First-principles data

LuTiGe (P4/nmm) by r2SCAN => field gradient Vzz (Lu) -9.02 ×10²¹ V/m², field gradient's asymmetry (Lu) 0.00, quadrupole coupling size (Lu) 762 MHz, highest NQR line (Lu) 163 MHz, field gradient Vzz (Ti) -0.27 ×10²¹ V/m², field gradient's asymmetry (Ti) 0.00
Tl3Pb2CeTe6 (C2/m) by r²SCAN+rVV10 => field gradient Vzz (Pb) -2.64 ×10²¹ V/m², field gradient's asymmetry (Pb) 0.66
Cs2CaCdCl6 (Fm-3m) by r²SCAN+rVV10 => field gradient Vzz (Cs) 0.00 ×10²¹ V/m², field gradient Vzz (Ca) 0.00 ×10²¹ V/m², field gradient Vzz (Cd) 0.00 ×10²¹ V/m², field gradient Vzz (Cl) 7.66 ×10²¹ V/m², field gradient's asymmetry (Cl) 0.00, quadrupole coupling size (Cl) 15.1 MHz
Ti2Nb5Mo4 (C2/m) by r2SCAN => field gradient Vzz (Ti) -0.76 ×10²¹ V/m², field gradient's asymmetry (Ti) 0.75, quadrupole coupling size (Ti) 4.56 MHz, highest NQR line (Ti) 0.919 MHz